{"compound": "a Ge dangling bond (backed by three Ge) near the interface of GeO2 on Ge(001)", "system": "1.5 Å into the Ge from interface 2, total charge +1, reaction: Ge-H + H in a bond of the channel → bare Ge + H2", "method": "DFT-r2SCAN", "remark": "one path at one site in one model; the reactants have a lower arrangement; not checked against measurements", "E(initial) w.r.t. isolated neutral DB + gas-phase H2 + hole at E_VBM(Ge) [eV]": 0.65}
{"compound": "tetragonal zirconium dioxide", "system": "Ag_{Zr} defect", "method": "DFT-r2SCAN", "net atomic charge of Ag from Bader analysis, defect charge state +1 [e]": 1.55, "net atomic charge of Ag from Bader analysis, defect charge state 0 [e]": 1.40, "net atomic charge of Ag from Bader analysis, defect charge state -2 [e]": 1.05, "net atomic charge of Ag from Bader analysis, defect charge state -3 [e]": 0.68}
{"compound": "the gas-phase ion-pair formation e⁻ + SiF3(NH2) → SiF3⁺ + NH2⁻ + e⁻", "method": "B2GP-PLYP-D3(BJ)//ωB97X-D3(BJ)", "remark": "not checked against measurements", "0 K thermochemical limit for the reaction [eV]": 13.49}
{"compound": "wurtzite-phase ZnO(0001) ALD starting surface with 5.6 bridging hydroxyls (OH) per nm²", "system": "reaction O-H* + O-GaEt2* → (O)2GaEt* + C2H6 (later ligand exchange; following O-H* + GaEt3 → O-GaEt2* + C2H6; the grafted Ga is bonded to one O and one OH of the surface), 1.08 nm² cell", "method": "RPBE//r2SCAN+rVV10", "remark": "not checked against measurements; the polar slab has an unscreened field", "energy of reaction to the separated products, best of the sites examined [eV]": -0.34}
{"compound": "InP (F-43m) with S on 3.12% of the P sites (6.1×10²⁰ cm⁻³)", "system": "periodic array of neutral dopants, at the undoped r2SCAN+rVV10 lattice, no spin-orbit coupling", "method": "LAK on r2SCAN geometries", "remark": "not checked against measurements", "Ω_cell × rms electron–dopant matrix element Mkk′ for k and k′ 0.93 Å⁻¹ apart at 0.90 eV from the band edge [eV Å³]": 130}
{"compound": "one S atom filling a single Co vacancy 4.3 Å beneath the Co/Si-terminated (100) facet of CoSi", "system": "S relaxes off the site", "method": "RPBE on rescaled rev-vdW-DF2 geometries", "remark": "the same calculation in rev-vdW-DF2 missed its lab check on pure metals; the clean slab may be magnetic", "substitutional incorporation energy of S from H2S gas, with H2 released and the displaced Co placed in ferromagnetic solid Co [eV]": 4.78}
{"compound": "the (22-45) twin boundary in WC-type TaN", "method": "DFT-PBEsol", "remark": "not checked against measurements; a lower structure may exist; the cut leaves faces that lie above the crystal's plain ones", "work of separation, W_sep [J m-2]": 3.84}
{"compound": "molybdenum disilicide", "space_group": "I4/mmm", "system": "C11b structure, in tension along [101], other stresses relaxed", "method": "DFT-r2SCAN", "minimum phonon frequency over q-points commensurate with a small supercell at a tensile strain of 7.5% (excluding acoustic modes at Γ, imaginary given as negative) [THz]": 3.86, "minimum phonon frequency over q-points commensurate with a small supercell at a tensile strain of 10% (excluding acoustic modes at Γ, imaginary given as negative) [THz]": 2.45}
{"compound": "isolated Be⁰–Nb⁰ atom pair", "system": "lowest electronic state found", "method": "scalar-relativistic r2SCAN", "energy of the highest occupied orbital at an internuclear distance of 0.35 Å [eV]": -3.72, "energy of the highest occupied orbital at an internuclear distance of 0.4 Å [eV]": -3.20, "energy of the highest occupied orbital at an internuclear distance of 0.45 Å [eV]": -4.53, "energy of the highest occupied orbital at an internuclear distance of 0.5 Å [eV]": -4.55, "energy of the highest occupied orbital at an internuclear distance of 0.6 Å [eV]": -3.98, "energy of the highest occupied orbital at an internuclear distance of 0.7 Å [eV]": -3.73}
{"compound": "Mo(CH2CHCH2)* + O* → Mo(CH2CHCH)* + OH* step on the (110) surface of Mo", "method": "harmonic transition-state theory on rev-vdW-DF2", "remark": "this method missed its lab check on barriers", "log10 of the forward rate constant in s⁻¹ at 200 °C, per site at unit coverages": 0.8, "log10 of the forward rate constant in s⁻¹ at 300 °C, per site at unit coverages": 2.9, "log10 of the forward rate constant in s⁻¹ at 400 °C, per site at unit coverages": 4.4, "common logarithm of the rate constant of the back reaction in s⁻¹ per site, at 300 °C and unit coverages": 10.4}
{"compound": "rock salt AlN with Ca on 8.33% of the cation sites and V on 4.17% of the cation sites", "system": "stress-free, one quasi-random Al42Ca4V2N48 cell", "method": "r2SCAN+rVV10", "cell volume per cation [Å³]": 17.52}
{"compound": "amorphous In-Ga-Zn-O (In:Ga:Zn = 4:1:1)", "system": "O atom (bonded to 3 In and 1 Zn at 2.06 to 2.38 Å), defect-free, quenched sample 3", "method": "DFT-r2SCAN", "remark": "such values missed their lab check; a learned potential made the glass; the sign means little, as η is near 1", "¹⁷O NMR quadrupolar coupling parameter C_Q [MHz]": 3.42, "ηQ": 0.91}
{"compound": "aqueous [CoF2(H2O)4] complex", "system": "octahedral, quartet", "method": "ωB97M-V/SMD//B3LYP-D4 with no outer waters", "minimum Co–F Wiberg bond order": 0.22, "maximum Co–F bond order (Wiberg)": 0.23, "Co–OH2 Wiberg bond index": 0.13}
{"compound": "non-crystalline InGaZnO4", "system": "Zn atom (neighbours O at 1.95, 1.99, 1.99 and 2.22 Å; nearest metal Ga at 3.03 Å; 2.03 Å from the defect) at an O vacancy (charge +1; the missing O was bonded to 1 In, 1 Ga and 2 Zn; nearest metals Ga at 1.9 Å, Zn at 2.0 Å, In at 2.5 Å, Zn at 2.6 Å and Zn at 3.3 Å)", "method": "DFT-r2SCAN", "remark": "not checked against measurements; a learned potential made the glass; it may ionize in a larger cell; the isotropic part lacks core polarization; this form is never the stable one in HSE06", "a_iso(⁶⁷Zn) [MHz]": 68.2, "⁶⁷Zn hyperfine principal value (smallest in magnitude) [MHz]": 64.4, "⁶⁷Zn hyperfine coupling Ayy (intermediate-magnitude principal value) [MHz]": 65.0, "⁶⁷Zn hyperfine coupling Azz (largest-magnitude principal value) [MHz]": 75.2}
{"compound": "Ru-site Ta in the Σ5 (310)/[001] symmetric tilt GB of RuAl with the CsCl structure", "system": "3.55 solute atoms per nm²", "method": "DFT-r2SCAN", "closest Ta-Ru approach [Å]": 2.53, "closest Ta-Al approach [Å]": 2.69, "smallest distance between two Ta atoms [Å]": 2.98, "segregation-induced normal expansion of the grain boundary, relative to the undecorated boundary [Å]": 0.19}
{"compound": "adlayer of atomic Si on Si/Ti-terminated C54-TiSi2(131) (axes a < b < c)", "system": "1.11 nm² cell", "method": "rev-vdW-DF2", "remark": "the surface itself rearranges; at best metastable in rev-vdW-DF2", "Φ(θ = 18.1 nm⁻²) [eV]": 4.48, "mean atoms-in-molecules (Bader) net charge per adsorbate at 18.1 per square nanometre [e]": -0.08}